{"formula": "tetragonal Ag3In4", "sg": "I4/mmm, tetragonal", "xc": "r2SCAN", "lattice constant a [Å]": 3.356, "lattice constant c [Å]": 27.31, "density [g/cm³]": 8.452, "mean distance to the nearest neighbour [Å]": 3.007, "shortest distance from In to its first shell of neighbours [Å]": 2.961, "longest distance from In to its first shell of neighbours [Å]": 3.367}
{"formula": "monoclinic W4Mo3", "sg": "C2/m, monoclinic", "case": "+0.75% [001] uniaxial strain", "xc": "PBEsol", "lattice constant a [Å]": 9.424, "lattice constant b [Å]": 4.434, "lattice constant c [Å]": 5.258, "density [g/cm³]": 15.55, "mean distance to the nearest neighbour [Å]": 2.721, "shortest distance from W to its first shell of neighbours [Å]": 2.720}